According to EV93, Mn₅Cr (Cmmm, no. 65) has a density of states within about 0.2 eV of the Fermi level of 1.482 states/eV per atom.
According to SevenNet-l3i5 (machine-learned potential), BaY₂O₂ (I4/mmm, no. 139) (remark: doubtful: it relaxed to a cell whose proportions differ from the given one's by over 8%) has an elastic constant C44 of 25.24 GPa, a Poisson's ratio (Hill average) of 0.316, a longitudinal speed of sound in a polycrystal of 5.574 km/s, a transverse speed of sound in a polycrystal of 2.894 km/s and an elastic Debye temperature of 317.7 K.
According to N12, Sr₂Pt₄AgP₃ (P-4m2, no. 115) has a formation energy of -0.64 eV per atom.
According to HSE06+D3, C₂H₆IBi (Pbca, no. 61) has a volume of 15.7 Å³ per atom.
At the HSE06 level, Cs6TaNbS8 (P-43m) shows an onset of strong absorption (10 per μm) of 3.763 eV, a reflectance at 589 nm of 11.84 %, a refractive index at 589 nm of 2.049, an extinction coefficient at 589 nm of 0.000, a refractive index at 193 nm of 2.341 and an extinction coefficient at 193 nm of 0.869.
According to PBEsol, Ca₂Ni₂O₅ (P4/mmm, no. 123) has a density of states within about 0.2 eV of the Fermi level of 0.652 states/eV per atom.
At the HSE06+D3(BJ) level, YSeF (C2/m, no. 12) shows a calculated smallest direct gap of 3.350 eV and a hole mass (harmonic mean over directions) of 0.793 m_e.
According to PET-OMat-S (machine-learned potential), Ti₂Pd₂GaSb (Fdd2, no. 43) has a volume of 18.9 Å³ per atom.
According to LDA, Ta7Ni (Pm-3) has a density of states within about 0.2 eV of the Fermi level of 1.249 states/eV per atom.
According to PBEsol, Fe₆IrPdAl₈ (I4/mmm, no. 139) (remark: doubtful) has a magnetocrystalline anisotropy (positive for an easy axis) of -0.029 meV/atom and a magnetocrystalline anisotropy per volume (positive for an easy axis) of -0.382 MJ/m³.
According to HSE06, SmSF (P4/nmm, no. 129) has a net magnetic moment of 1.67 μB per atom.
According to vdW-DF2, MnFe4Co4Ni (P4mm) (+3% uniaxial strain along [110]) has a density of states within about 0.2 eV of the Fermi level of 1.186 states/eV per atom, a spin polarisation near the Fermi level of -14.74 % and a largest spin moment on one atom of 2.493 μB.
According to LDA, Mo6NiGa (Pm-3) has a volume of 14.1 Å³ per atom.
According to LDA, Ta₂Mn₂Cr₃Ru (Pmmm, no. 47) (remark: doubtful) has a net magnetic moment of 0.25 μB per atom.
At the PBEsol level, Co₂Pd₂Ni₃ (Cm, no. 8) shows a shortest distance from Co to its first shell of neighbours of 2.494 Å and a longest distance from Co to its first shell of neighbours of 2.635 Å.
According to PBEsol, Ni3Pt4Cu (P4/mmm) (+1% uniaxial strain along [001]) has a mean transverse strain of -0.353 %.
At the DD-r2SCANH level, K2AlGaS4 (C2) shows a calculated band gap of 5.51 eV.
According to PBEsol, PdAg₂Se (Cmcm, no. 63) (-2.25% biaxial strain in the (001) plane, other dimensions held) has a density of states within about 0.2 eV of the Fermi level of 0.145 states/eV per atom, an energy relative to the unstrained cell of 14.25 meV/atom and a mean in-plane stress, positive in tension of -6.161 GPa.
According to PET-OMat-S (machine-learned potential), Ag₂CuSnS₄ (I-42m, no. 121) has a shear modulus (Hill average) of 17.01 GPa, a Young's modulus (Hill average) of 46.52 GPa, an elastic constant C11 of 67.30 GPa, an elastic constant C12 of 50.53 GPa, an elastic constant C13 of 53.52 GPa and an elastic constant C33 of 82.35 GPa.
According to G0W0+BSE, BiN₂F₅ (Immm, no. 71) (-1.5% biaxial strain in the (100) plane) has a binding energy of the lowest direct exciton of 3.596 eV, an energy of the lowest bright exciton of 3.753 eV and a refractive index at 589 nm with excitons of 1.472.
At the PET-OMat-S (machine-learned potential) level, Ba₆NiAu (P-31c, no. 163) shows a formation energy of -0.20 eV per atom.
According to PET-OMat-S (machine-learned potential), Pt₅Al (Cmmm, no. 65) has a bulk modulus of 225 GPa.
According to r2SCAN, Li₂Cd₂PSb (R3m, no. 160) (remark: without LO-TO splitting) has a highest zone-center phonon frequency of 310 cm⁻¹.
According to rVV10, C₆H₈N₂O₂ (P2₁/c, no. 14) has a lowest optical phonon at the zone centre (negative if imaginary) of 47.27 cm⁻¹.
At the PET-MAD-S 1.6 (machine-learned potential) level, TaNb₃As₂Bi₂ (Cm, no. 8) shows a lowest optical phonon at the zone centre (negative if imaginary) of 83.52 cm⁻¹.
According to PBEsol, Li₇Mn₅O₁₂ (P2/m, no. 10) (-3% biaxial strain in the (100) plane) has a volume of 7.7 Å³ per atom.
According to MACE-MPA-0 (machine-learned potential), Sr₂Cu₂ZnO₂Se₂ (I4/mmm, no. 139) has a formation energy of -1.47 eV per atom.
According to r2SCAN, Hf₄Ni₃ (P6/mmm, no. 191) (on the lattice of Ta4Ni3) has a density of states within about 0.2 eV of the Fermi level of 0.607 states/eV per atom, a shear modulus (Hill average) of 91.73 GPa, a Young's modulus (Hill average) of 242.8 GPa, an elastic constant C11 of 387.6 GPa, an elastic constant C12 of 156.4 GPa and an elastic constant C13 of 144.5 GPa.
According to PBEsol, Mo₃Ir₂Cu₃ (R32, no. 155) has a calculated band gap of 0.00 eV.
At the r2SCAN+rVV10 level, Hf₄ZrS₈Te₂ (P3m1, no. 156) shows an elastic constant C33 of 35.88 GPa, an elastic constant C44 of 9.83 GPa and a Poisson's ratio (Hill average) of 0.223.
At the PBE0 level, InAl₃As₃P (Amm2, no. 38) (+1.5% shear strain between [100] and [001]) shows a calculated smallest direct gap of 2.525 eV and a median energy of the optical transitions of 5.794 eV.
At the r2SCAN level, Zr₄NiGa (P4/mcc, no. 124) (at 3 GPa) shows a change in volume of -2.455 %.